Computed values

TM predicts that the (010) surface of LiAuP2 [C2/m] (8.0 Å film) has an E_vac − EF of 4.80 eV.
MACE-MPA-0 (machine-learned potential) gives NiSn4(100) [P4/nbm, no. 125] (9.4 Å thin film) a surface formation energy of 0.55 J m⁻².
PBEsol predicts that the (110) surface of LiBaGaP2 [C2/m] (7.6 Å film) has a surface formation energy of 0.96 J m⁻².
vdW-DF-C09 predicts that Br4CdNa2 [Cmmm, no. 65] has a Voigt–Reuss–Hill shear modulus of 10.49 GPa, a Young's modulus (Voigt–Reuss–Hill average) of 25.99 GPa, a Poisson's ratio (Hill) of 0.239, a longitudinal sound speed in the polycrystalline material of 2.772 km/s, an isotropic aggregate VS of 1.623 km/s and a Debye characteristic temperature from elastic data of 175.4 K.
r²SCAN-L predicts that the neutral point defect v(Sr) in Ir4Sb3SnSr2 [P-4m2, no. 115] (30-atom simulation cell, with respect to the elemental phases) (remark: doubtful: it includes the strain energy of another functional's geometry) has a formation energy of 3.33 eV.
HSE06 predicts that the neutral point defect v(Sr) (site 2 of 5) in CaMgSr14 [P4/mmm, no. 123] (cell size N_atoms = 32) has a density of states within about 0.4 eV of the Fermi energy of 1.051 states/eV per atom.
PBEsol predicts that BaGa2Ge2 [Cmcm] has a B0 of 54 GPa.
r2SCAN gives CMoTi [I4_1md, no. 109] an average volume per atom of 12.9 A^3/atom.
vdW-DF3-opt2 predicts that the point defect Ta(Cu) in Ba2CuO3 [Immm, no. 71] (sublattice concentration 1/5) (remark: doubtful: it includes the strain energy of another functional's geometry) has a substitution energy E_sub of -3.69 eV.
LDA predicts that the neutral point defect As(Ga) (site 3 of 4) in AsGa8P7 [R3, no. 146] (32-atom simulation cell, with respect to the elemental phases) (remark: doubtful: it includes the strain energy of another functional's geometry) has a formation energy of 1.32 eV.
r2SCAN predicts that the neutral point defect v(Rh) (6-fold site) in Au2La3Rh7 [C2/m, no. 12] (cell size N_atoms = 36) has an average displacement of first-nearest-neighbor atoms away from the defect site of 0.047 Å and a greatest distance moved by any host atom of 0.094 Å.
N12-SX gives a (100)-oriented film of AlSi2Zr2 (ca. 8 Å thick, in the ordered crystal's own setting, outermost Al sites occupied by Sn) (remark: doubtful) an E_vac − EF of 4.14 eV.
PBEsol predicts that the neutral point defect v(Zr) (17-fold site) in Ge3OZr5 [P6_3/mcm, no. 193] (36-atom simulation cell, with respect to the elemental phases) has a formation energy of 2.83 eV.
r²SCAN+SOC gives the point defect Cl(Te) in TeZr7 [Fm-3m, no. 225] (sublattice concentration 1/4) a density of states within about 0.4 eV of the Fermi energy of 1.149 states/eV per atom.
PBEsol gives MgSc4Y5 [P4/mmm, no. 123] an average volume per atom of 27.1 A^3/atom.
r²SCAN-L predicts that GaAl2C [P63/mmc] (remark: doubtful) has a density of states within about 0.4 eV of the Fermi energy of 0.225 states/eV per atom.
rev-vdW-DF2 predicts that the neutral point defect v(Ba) in Al4Ba2CuGa3 [P-4m2, no. 115] (cell size N_atoms = 30) has a density of states within about 0.4 eV of the Fermi energy of 0.400 states/eV per atom.
PBEsol gives a neutral Se vacancy (site 1 of 3) in a sheet of Zr2Se3Te (36-atom cell) (remark: doubtful) an E_vac − EF of 4.83 eV.
PBEsol gives the (010) surface of La6BiSe5 [C2/m] (19.5 Å film) an E_vac − EF of 2.40 eV.
r2SCAN predicts that the point defect Ag(Ge) in Co2GeMn [Fm-3m, no. 225] (sublattice concentration 1/8) has a cell length a of 5.716 Å, an average distance from the dopant site to its 8 nearest neighbors of 2.534 Å and a relative change in mean atomic volume of 1.626 %.
r2SCAN predicts that a (100)-oriented film of CuMg4Zn (thickness ≈ 13 Å, Ca substituted for the outermost Mg) has an E_vac − EF of 2.90 eV.
PET-OMat-S (machine-learned potential) predicts that Hf5MoN6(10-10) [P-62m, no. 189] (4.6 Å thin film) has a surface formation energy of 2.01 J m⁻².
r2SCAN predicts that In8Sn [I4/mmm, no. 139] has a formation energy per atom of 0.02 eV/atom.
r2SCAN predicts that CrMo2N4Ru(11-20) [P3m1, no. 156] (5.6 Å thin film) has a density of states within about 0.2 eV of the Fermi energy of 0.554 states/eV per atom.